Computed values

MgHf2O5 (space group Cmcm, no. 63) by r²SCAN → formation enthalpy -3.55 eV/atom
Hf2Al4C5 (space group R-3m, no. 166) by r²SCAN → formation enthalpy -0.54 eV/atom
Ni2GaGe3 (space group C2221, no. 20) by r²SCAN → formation enthalpy -0.18 eV/atom
TiCo5 (space group Cmmm, no. 65) by r²SCAN → formation enthalpy -0.10 eV/atom
Pb7Ga16SnTe16Se16 (space group C2, no. 5) by HSEsol → formation enthalpy -0.53 eV/atom
Hf2NiAl3 (space group R-3m, no. 166) by r²SCAN → formation enthalpy -0.59 eV/atom
Tl2Ag2TiS4 (space group P42/mcm, no. 132) by r²SCAN+rVV10 → formation enthalpy -0.72 eV/atom
Hf15MoO32 (space group P1, no. 1) by r²SCAN → formation enthalpy -3.68 eV/atom
MgAlSi (space group Pnma) by PBEsol → formation enthalpy -0.07 eV/atom
Cd2ZnSe2S (space group Cmc21, no. 36) by r²SCAN+rVV10 → formation enthalpy -0.79 eV/atom
Nb3As5O15 (space group Pnc2, no. 30) by r²SCAN+rVV10 → formation enthalpy -1.93 eV/atom
La16C (space group P3m1, no. 156) by r²SCAN+rVV10 → formation enthalpy -0.04 eV/atom
USnTe4 (space group P2/m, no. 10) by r²SCAN+rVV10 → formation enthalpy -0.49 eV/atom
CsInF3 (space group Fm-3m, no. 225) by r²SCAN → formation enthalpy -2.73 eV/atom
Rb2B2Se7 (space group C2/c) by r²SCAN → formation enthalpy -0.62 eV/atom
HfFeGe2 (space group Pbam) by r²SCAN → formation enthalpy -0.40 eV/atom